DFT results

Within PET-MAD-S 1.6 (machine-learned potential), Pb substituting for Bi (site 2 of 4) in La4Ni3Bi8 in P-4m2 (1 in 16) is found to have a ΔE_sub of 0.38 eV.
Neutral interstitial lithium in Ba₂MgP₂ in Ibam, #72 (30 atoms per supercell) was studied in r²SCAN, where its computed largest spacing between adjacent energy levels near the Fermi level equals 1.179 eV and its computed highest occupied to lowest unoccupied eigenvalue gap equals 0.000 eV.